DFT results

With r2SCAN+D3(BJ), we obtain for ordered Mg$_{0.2}$Cd$_{0.8}$S$_{0.6}$Se$_{0.4}$ (R3m) a mean atomic volume of 26 Å^3/atom.
With r²SCAN, we obtain for RuOs$_3$Ta$_{12}$ (I4/mmm) a mean atomic volume of 17 Å^3/atom.
Calculations on Zn3HgSe2Te2 (Amm2) with MACE-MPA-0 (machine-learned potential) yield a mean atomic volume of 28 Å^3/atom.
Calculations on Cu$_6$Co (R$\bar{3}$) with PBEsol yield a mean atomic volume of 11 Å^3/atom.